Computed values

zincblende SiGe, pair made of an interstitial H atom and a missing Si atom, an ordered alloy, charge +1, C3v symmetry, atom: the defect's H, with 1 Ge as neighbours by DFT-r2SCAN (remark: the cell may be too small) -> decrease in harmonic zero-point energy on replacing hydrogen with deuterium 54 meV